{"compound": "natrite (Na2CO3)", "system": "biaxially strained by -2.4% in the (001) plane", "method": "DFT (PBE)", "strain-induced change in total energy [meV/atom]": 5.222, "mean in-plane stress σ∥ (positive = tensile) [GPa]": -2.794}
{"compound": "ordered GaTe0.5Se0.5", "space_group": "Fmmm", "system": "biaxially strained by +1% in the (001) plane", "method": "PET-OMAD-S (machine-learned potential)", "strain-induced change in total energy [meV/atom]": 1.163, "mean in-plane stress σ∥ (positive = tensile) [GPa]": 0.756}